Formula & Case & Functional & Remark & ²H quadrupole coupling constant C_Q [MHz] & Asymmetry η$_{Q}$ of the quadrupole coupling tensor \\
\hline
non-crystalline InGaZnO$_{4}$ formed by cooling at 3 kelvin per picosecond & H atom (of a hydroxyl; nearest O at 0.975 and 2.13 Å; its O has Zn at 2.07 Å (which has 4 O), In at 2.22 Å (6 O), In at 2.29 Å (6 O)) at interstitial H (charge -1; as a hydroxyl; nearest metals Zn at 2.3 Å, Zn at 2.5 Å, In at 2.6 Å, In at 2.6 Å and Ga at 3.0 Å) & DFT (r2SCAN) & such values missed their lab check, which had only other elements; a learned potential made the glass; it may ionize in a larger cell; metals trap two of the electrons, and in HSE06 such forms are almost never as stable as charge +1 & 0.273 & 0.01 \\